Task: estimate the transition-state theory on r2SCAN+rVV10 (no better than guessing on published processes) result for the initial uptake of tricarbonyl(trimethylenemethane)ruthenium with no inhibitor on Cu(100), with half a layer of Cl in fourfold hollows (c(2×2)) versus amorphous SiO2 with 4.1 OH per nm² (precursor gas at 10 Pa) (remark: this method missed its lab check on sticking probabilities; first steps on ideal surfaces, not a film's selectivity; one patch of a glass that a learned potential made; the reference surface relaxed to a lower form; the slab has a lower form; this approach missed its lab check on selectivity; uptake on Cl-covered Cu may be too high).
Answer: log10 of the Cl/Cu-to-SiO2 uptake rate ratio at 150 °C -17.6